First-principles data

With r2SCAN+rVV10, we obtain for a free-standing (010) slab of polar orthorhombic (Pca21) ZrO$_2$ with 6 cation layers (polar c axis, 1 O adsorbed as peroxide per 27 Å² cell on each surface) (remark: not checked against measurements) a mean cation Bader charge in cation layer 1 (counted from the surface, mean of both faces) of 2.62 e, a mean cation Bader charge in cation layer 2 (counted from the surface, mean of both faces) of 2.67 e and a mean cation Bader charge in cation layer 3 (counted from the surface, mean of both faces) of 2.68 e.

Calculations on a free-standing (111) slab of polar orthorhombic (Pca21) HfO$_2$ with 2 cation layers (P$_s$ along c, 1 × (OH⁻ on the + face, H⁺ on the − face) adsorbed per cell of area 45 Å²) with r2SCAN+rVV10 (remark: not checked against measurements) yield a mean cation Bader charge in cation layer 1 (counted from the polarization's positive face) of 2.64 e and a mean cation Bader charge in cation layer 2 (counted from the polarization's positive face) of 2.64 e.

Calculations on a free-standing (011) slab of polar orthorhombic (Pca21) Hf$_{0.5}$Zr$_{0.5}$O$_2$ with 8 cation layers (polar c axis, alternating Hf/Zr planes, 2 × (O → 2 F) per 37 Å² surface cell on each side) with r2SCAN+rVV10 (remark: not checked against measurements) yield a mean cation Bader charge in cation layer 1 (counted from the polarization's positive face) of 2.69 e, a mean cation Bader charge in cation layer 2 (counted from the polarization's positive face) of 2.69 e, a mean cation Bader charge in cation layer 3 (counted from the polarization's positive face) of 2.67 e, a mean cation Bader charge in cation layer 4 (counted from the polarization's positive face) of 2.67 e, a mean cation Bader charge in cation layer 5 (counted from the polarization's positive face) of 2.67 e and a mean cation Bader charge in cation layer 6 (counted from the polarization's positive face) of 2.67 e.